First-principles data

formula, symmetry, method, remark, energy of mixing from BaAgCuSe2 and BaAgCuS2 in the Cmme structure [meV/atom]
CuAgBaSeS, C2/m, DFT (r2SCAN), doubtful: the cell and its end members may not have kept one structure, 7.508
Cu2Ag2Ba2Se3S, Cm, DFT (r2SCAN), doubtful: the cell and its end members may not have kept one structure, -0.606